Relaxed structures from a DFT study of Tc on Sn's site in SnO2 (P42/mnm)

They can include metastable forms and reference structures, such as a clean host or a free molecule. Learned potentials proposed many of the starting structures, and made any amorphous part.

A periodic cell (O80Sn39Tc, charge +1, net moment 2 μB), relaxed in r2SCAN:
120
Lattice="9.5192 -4.7596 -6.4013 -4.7596 -9.5192 6.4013 -9.5192 4.7596 -6.4013" pbc="T T T"
O 0.895 -0.894 -11.297
O 1.437 -3.279 -9.616
O -1.443 -1.452 -9.611
O -3.281 1.442 -9.61
O -3.845 -5.705 -7.99
O -0.929 -3.843 -8.001
O 3.836 -3.834 -8.011
Sn -2.376 -2.38 -7.997
Sn 2.375 -2.378 -8.005
O -3.827 -0.925 -8.004
O 0.92 -0.92 -8.011
O -5.672 0.924 -8.004
O -3.378 -8.136 -6.401
O -1.483 -6.241 -6.401
O 3.304 -6.215 -6.402
Sn -4.764 -4.752 -6.4
Sn -0.003 -4.765 -6.402
Sn 4.749 -4.753 -6.401
O -3.302 -3.307 -6.401
O 1.454 -3.305 -6.404
O 6.208 -3.298 -6.401
O -6.214 -1.457 -6.401
O -1.451 -1.458 -6.401
Sn -4.753 -0.004 -6.401
Sn 0 0 -6.401
O -8.054 1.448 -6.401
O -3.298 1.455 -6.398
O -5.663 -8.616 -4.869
O -0.947 -8.604 -4.815
O 3.844 -8.594 -4.799
Sn -7.147 -7.132 -4.807
Sn -2.384 -7.138 -4.791
Sn 2.381 -7.139 -4.8
Sn 7.139 -7.137 -4.79
O -3.846 -5.701 -4.809
O 0.916 -5.686 -4.802
O 5.702 -5.675 -4.811
O -5.682 -3.837 -4.797
O -0.929 -3.843 -4.803
O 3.836 -3.835 -4.794
Sn -7.139 -2.38 -4.799
Sn -2.377 -2.381 -4.804
Sn 2.378 -2.381 -4.802
O -8.597 -0.921 -4.797
O -3.827 -0.926 -4.798
O 0.924 -0.924 -4.797
O -5.669 0.922 -4.796
Sn -7.126 2.367 -4.812
O -1.484 -10.957 -3.215
Sn -4.766 -9.512 -3.202
Sn -0.01 -9.512 -3.203
Sn 4.763 -9.523 -3.198
O -3.312 -8.07 -3.21
O 1.452 -8.062 -3.203
O 6.223 -8.065 -3.196
O -6.201 -6.234 -3.209
O -1.463 -6.214 -3.197
O 3.307 -6.216 -3.202
Sn -9.526 -4.756 -3.2
Sn -4.759 -4.761 -3.201
Sn -0.001 -4.758 -3.2
Sn 4.767 -4.763 -3.201
O -8.067 -3.303 -3.198
O -3.296 -3.305 -3.204
O 1.442 -3.285 -3.192
O -10.983 -1.454 -3.205
O -6.211 -1.458 -3.198
O -1.447 -1.449 -3.191
Sn -9.522 0.004 -3.203
Sn -4.75 -0.007 -3.198
Sn 0.007 -0.007 -3.199
O -3.275 1.437 -3.185
Sn 2.367 -11.886 -1.589
O 0.91 -10.441 -1.605
O -5.683 -8.595 -1.604
O -0.932 -8.594 -1.603
O 3.838 -8.598 -1.604
Sn -7.138 -7.139 -1.599
Sn -2.383 -7.138 -1.596
Sn 2.38 -7.14 -1.601
O -8.596 -5.684 -1.606
O -3.831 -5.676 -1.598
O 0.922 -5.682 -1.604
O -10.461 -3.845 -1.589
O -5.675 -3.833 -1.599
O -0.914 -3.819 -1.592
Sn -11.899 -2.383 -1.61
Sn -7.14 -2.38 -1.6
Sn -2.375 -2.381 -1.61
Sn 2.388 -2.388 -1.594
O -8.604 -0.925 -1.602
O -3.812 -0.915 -1.586
O 0.904 -0.903 -1.531
O -1.461 -10.975 -0.002
O 3.295 -10.967 0.001
Sn -0.007 -9.515 0
O -3.309 -8.061 0
O 1.455 -8.063 0
O -10.967 -6.222 0
O -6.213 -6.214 0.003
O -1.458 -6.213 0
Sn -9.508 -4.767 0.001
Sn -4.756 -4.754 0.001
Sn 0.005 -4.767 0
O -8.063 -3.304 0.001
O -3.277 -3.279 0.001
O -1.381 -1.383 0
Tc 0 0 0
O 0.913 -10.443 1.603
O -5.679 -8.599 1.61
O -0.933 -8.595 1.603
Sn -7.135 -7.142 1.604
Sn -2.383 -7.139 1.597
O -8.596 -5.685 1.61
O -3.83 -5.676 1.6
O -0.915 -3.814 1.589
O -1.478 -10.961 3.209
O -3.316 -8.067 3.21
O -6.197 -6.24 3.215
O -5.654 -8.625 4.896

A periodic cell (O80Sn39Tc, net moment 3 μB), relaxed in r2SCAN:
120
Lattice="9.5192 -4.7596 -6.4013 -4.7596 -9.5192 6.4013 -9.5192 4.7596 -6.4013" pbc="T T T"
O 0.907 -0.908 -11.237
O 1.444 -3.294 -9.606
O -1.454 -1.452 -9.601
Sn 0 0 -9.609
O -3.292 1.449 -9.605
O -3.836 -5.685 -8
O -0.929 -3.838 -8.001
O 3.832 -3.834 -8.004
Sn -2.383 -2.378 -8.002
Sn 2.375 -2.38 -8.002
O -3.838 -0.921 -8
O 0.922 -0.923 -8.004
O -5.685 0.931 -8.005
O -3.326 -8.085 -6.401
O -1.463 -6.227 -6.401
O 3.303 -6.215 -6.401
Sn -4.76 -4.758 -6.401
Sn -0.006 -4.763 -6.401
Sn 4.757 -4.756 -6.401
O -3.305 -3.302 -6.401
O 1.451 -3.304 -6.401
O 6.209 -3.298 -6.401
O -6.219 -1.452 -6.401
O -1.457 -1.456 -6.401
Sn -4.764 0.008 -6.401
Sn 0 0 -6.401
O -8.059 1.448 -6.401
O -3.301 1.458 -6.401
O -5.667 -8.611 -4.836
O -0.926 -8.601 -4.802
O 3.837 -8.596 -4.801
Sn -2.39 -7.152 -4.804
Sn -7.13 -7.147 -4.806
Sn 2.38 -7.139 -4.801
Sn 7.149 -7.127 -4.804
O -3.836 -5.685 -4.802
O 0.922 -5.682 -4.801
O 5.685 -5.678 -4.802
O -5.68 -3.833 -4.799
O -0.929 -3.838 -4.802
O 3.832 -3.834 -4.799
Sn -7.139 -2.38 -4.801
Sn -2.383 -2.378 -4.801
Sn 2.375 -2.38 -4.8
O -8.599 -0.926 -4.799
O -3.838 -0.921 -4.802
O 0.922 -0.923 -4.798
O -5.685 0.931 -4.798
Sn -7.149 2.388 -4.806
O -1.468 -10.968 -3.204
Sn 0 -9.521 -3.2
Sn 4.765 -9.517 -3.201
O -3.306 -8.066 -3.2
O 1.456 -8.064 -3.201
O 6.219 -8.058 -3.205
O -6.204 -6.225 -3.205
O -1.459 -6.221 -3.205
O 3.303 -6.214 -3.201
Sn -9.519 -4.762 -3.201
Sn -4.754 -4.758 -3.2
Sn -0.005 -4.761 -3.201
Sn 4.759 -4.757 -3.2
O -8.063 -3.305 -3.2
O -3.3 -3.298 -3.196
O 1.444 -3.294 -3.196
O -10.979 -1.461 -3.196
O -6.216 -1.455 -3.2
O -1.454 -1.452 -3.201
Sn -9.525 -0.002 -3.2
Sn -4.76 0.002 -3.201
Sn 0 0 -3.193
O -3.292 1.449 -3.197
Sn 2.389 -11.906 -1.595
O 0.925 -10.45 -1.603
O -5.681 -8.596 -1.603
O -0.922 -8.598 -1.599
O 3.839 -8.593 -1.602
Sn -7.135 -7.139 -1.601
Sn -2.377 -7.141 -1.6
Sn 2.38 -7.139 -1.6
O -8.592 -5.685 -1.602
O -3.831 -5.681 -1.599
O 0.921 -5.686 -1.602
O -10.445 -3.841 -1.599
O -5.682 -3.837 -1.6
O -0.924 -3.834 -1.599
Sn -11.909 -2.392 -1.596
Sn -7.14 -2.38 -1.6
Sn -2.37 -2.367 -1.596
Sn 2.37 -2.372 -1.595
O -8.597 -0.923 -1.6
O -3.834 -0.918 -1.599
O 0.907 -0.908 -1.565
O -1.459 -10.977 0
O 3.299 -10.967 0
Sn 0.005 -9.527 0
O -3.303 -8.063 0
O 1.459 -8.067 0
O -10.969 -6.221 0
O -6.211 -6.215 0
O -1.455 -6.217 0
Sn -9.517 -4.763 0
Sn -4.754 -4.756 0
Sn 0 -4.761 0
O -8.063 -3.304 0
O -3.297 -3.292 0
O -1.434 -1.434 0
Tc 0 0 0
O 0.925 -10.45 1.604
O -5.681 -8.596 1.603
O -0.922 -8.598 1.599
Sn -7.135 -7.139 1.601
Sn -2.377 -7.141 1.601
O -8.592 -5.685 1.603
O -3.831 -5.681 1.6
O -0.924 -3.834 1.599
O -1.468 -10.968 3.204
O -3.306 -8.066 3.201
O -6.204 -6.224 3.205
O -5.667 -8.611 4.836
